DFT results

compound	space group	case	method	remark	CBM depth below vacuum [eV]
(010) orthorhombic CoGeTe surface	Pbca	outermost layer Ge, subsurface Co, from the bulk band edges	DFT-r2SCAN	-	4.70
(100) pyrite-type PtAs₂ surface	-	outermost layer As, subsurface Pt, from the bulk band edges	DFT-r2SCAN	-	5.03
(100) monoclinic Ge₄SiS₆ surface	Cc	outermost layer GeS, subsurface S, from the bulk band edges	DFT-HSE06	-	3.69
(110) tetragonal HgBeSe₂ surface	I-42d	outermost layer Se, subsurface HgBe, from the bulk band edges	DFT-r2SCAN	-	4.40
(001) monoclinic CaHfSi₂O₇ surface	C2	outermost layer a half layer of O, subsurface Si, from the bulk band edges	DFT-HSE06	-	4.50
(101) tetragonal LiGdCl₄ surface	I4₁/a	outermost layer Cl, subsurface Li, from the bulk band edges	DFT-HSE06	-	2.95
SmH3	P-3c1	(10-10) surface, ending in H over SmH2, from the bulk band edges	DFT-r2SCAN	4f levels left out	2.56
LaYV2O8	I-4m2	(101) surface, ending in Y over 2 O, from the bulk band edges	DFT-r2SCAN	-	2.87
(01-11) trigonal Sr₃Cr₂MoO₉ surface	P-3m1	outermost layer Cr₂MoO₆, subsurface Sr₃O₃, from the bulk band edges	DFT-HSE06	-	3.76
(110) orthorhombic Na₂CdCl₄ surface	Pbam	outermost layer Na, subsurface Cl, from the bulk band edges	DFT-r2SCAN	-	2.70
AsTeS3	P21/c	(011) surface, ending in S over Te, from the bulk band edges	r²SCAN+rVV10	-	4.96
(110) orthorhombic MgTe₂O₅ surface	Pbcn	outermost layer O, subsurface Mg, from the bulk band edges	DFT-HSE06	-	3.17
(001) tetragonal Ba₂CuSi₂O₇ surface	P-42₁m	outermost layer 2 Ba, subsurface 2 O, from the bulk band edges	DFT-HSE06	-	-0.30
(101) monoclinic Ba(N₃)₂ surface	P2₁/m	outermost layer 2 N, subsurface N, from the bulk band edges	DFT-HSE06	-	2.32
(10-1) triclinic Sc₇V₉O₂₄ surface	P1	outermost layer Sc, subsurface Sc₂O₅, from the bulk band edges	r²SCAN+U	-	2.55
Ag2CdSiSeS3	Cm	(110) surface, ending in half a plane of Se over Cd, from the bulk band edges	DFT-r2SCAN	-	4.25